CoPdNi2 (Pmm2) by DFT (PBE) => magnetic moment 0.87 Bohr magnetons per atom
Cs2RbFe2F9 (P63/mmc) by PBE+U => magnetic moment 0.71 Bohr magnetons per atom
CrSe2 (P-3m1, No. 164) by rev-vdW-DF2 => magnetic moment 0.73 Bohr magnetons per atom
CoNi2 (P-3m1), +6.75% shear strain between [1-100] and [0001] by r2SCAN meta-GGA => magnetic moment 1.07 Bohr magnetons per atom
Mn9CrV2O16 (C2/m, No. 12) by PBE+U => magnetic moment 0.46 Bohr magnetons per atom
RbSrFe4As4 (C2/m), on the lattice of KSrFe4As4 by rSCAN => magnetic moment 0.85 Bohr magnetons per atom
Ca2Cu3O4Cl2 (I4/mmm, No. 139) by DFT (PBEsol) => magnetic moment 0.07 Bohr magnetons per atom
NiAs-type CrSe (P63/mmc) by DFT (PBE) (remark: not the ground state) => magnetic moment 1.93 Bohr magnetons per atom
SmSbTe (P4/nmm, No. 129), [110], [001] shear strain component = +0.75% by r2SCAN meta-GGA => magnetic moment 1.75 Bohr magnetons per atom
LiFeMn2O6 (R3) by r2SCAN meta-GGA => magnetic moment 0.10 Bohr magnetons per atom
Mn2CoPd (P4/mmm) by r2SCAN meta-GGA => magnetic moment 2.32 Bohr magnetons per atom
BaMnSb2 (I4/mmm, No. 139) by HSE03 => magnetic moment 0.00 Bohr magnetons per atom
CdMnSe2 (Pm), +1% biaxial strain in the (100) plane by DFT (PBEsol) => magnetic moment 0.00 Bohr magnetons per atom
MnAu (Pm-3m, No. 221) by DFT (PBE) (remark: not the ground state) => magnetic moment 2.08 Bohr magnetons per atom
Ti2VNb6O21 (Cm) by r2SCAN meta-GGA => magnetic moment 0.03 Bohr magnetons per atom
NaY2FeO6 (R-3, No. 148), uniaxial [0001] strain of +1.5% by DFT (PBEsol) => magnetic moment 0.30 Bohr magnetons per atom
Sr2HfMnO6 (P4/mmm, No. 123) by RPBE (remark: not the ground state) => magnetic moment 0.30 Bohr magnetons per atom
Bi2FeGaO6 (R3, No. 146) by PBE+U => magnetic moment 0.50 Bohr magnetons per atom
Ta6VSiC4 (P-6m2, No. 187) by r2SCAN meta-GGA => magnetic moment 0.19 Bohr magnetons per atom
MnCoGeSi (P2_1, No. 4) by DFT (PBEsol) (remark: doubtful) => magnetic moment 0.37 Bohr magnetons per atom
Ta2VMn3Ga3 (Ima2, No. 46) by DFT (PBE) => magnetic moment 0.44 Bohr magnetons per atom
MnFe2 (Cmme), +0.8% biaxial strain in the (100) plane by DFT (PBEsol) => magnetic moment 1.70 Bohr magnetons per atom
Li3Co2ZnO6 (C2/m, No. 12) by DFT (PBEsol) => magnetic moment 0.08 Bohr magnetons per atom
Ni2CoSn (F-43m) by WC (remark: not the ground state) => magnetic moment 0.23 Bohr magnetons per atom
Ni2OTe (P2_1/m, No. 11) by PBE+U => magnetic moment 0.14 Bohr magnetons per atom
Fe2TiO5 (Cmc2_1, No. 36) by revPBE => magnetic moment 0.00 Bohr magnetons per atom
MgNi2O4 (Fd-3m), spins ferromagnetic by r2SCAN meta-GGA => magnetic moment 0.29 Bohr magnetons per atom
AgCuMn2As2 (Pm), -1.5% uniaxial strain along [100] by DFT-LDA => magnetic moment 0.00 Bohr magnetons per atom
Na3LuV2O8 (P2_1/c, No. 14) by r2SCAN meta-GGA => magnetic moment 0.00 Bohr magnetons per atom
MnVO2S2 (Pm), at 12 GPa by DFT (PBEsol) => magnetic moment 0.37 Bohr magnetons per atom
FeN (I4/mmm) by DFT (PBE) => magnetic moment 0.00 Bohr magnetons per atom
HFeSe2 (Cmcm, No. 63) by DFT-LDA => magnetic moment 0.26 Bohr magnetons per atom